Simulation summary

Q: What does r²SCAN+rVV10 give for the reaction Ga-O + HF → Ga-F + H-O of one molecule with one Ga-O bond in amorphous phase of InGaZnO4 (at one 1.84 Å bond picked as typical, with the attacked Ga bonded to 4 O, and the leaving O to 2 Ga and 2 In at angles of 104°, 121° and 135° to the bond, in the product) (remark: a learned potential made the glass; other bonds change too; the molecule falls apart with no barrier; the attacked bond doesn't fully break)?
A: The Bader charge of the attacked Ga is 1.95 e, the Bader charge of the leaving O is -1.29 e, the Bader charge of the molecule's F is -0.80 e and the Bader charge of the transferred H is 0.61 e.